Computed values

[r2SCAN meta-GGA] NiTi₂N (No. 63): heat of formation = -1.15 eV/atom
[r²SCAN+rVV10] Pt₃Cs₂Te₄ (No. 69): heat of formation = -0.72 eV/atom
[r²SCAN+rVV10] SrBa₂Cl₆ (No. 189): heat of formation = -3.00 eV/atom
[r2SCAN meta-GGA] Sr₂C₂I (No. 12): heat of formation = -0.76 eV/atom
[r²SCAN+rVV10] BaLiBS₃ (No. 14): heat of formation = -1.51 eV/atom
[r²SCAN+rVV10] PbIBr (lead bromoiodide) (No. 166): heat of formation = -0.87 eV/atom
[GGA-PBE] CsNbOS2 (P4mm): heat of formation = -1.50 eV/atom
[r2SCAN meta-GGA] TaBiBa₂O₆ (No. 12): heat of formation = -2.77 eV/atom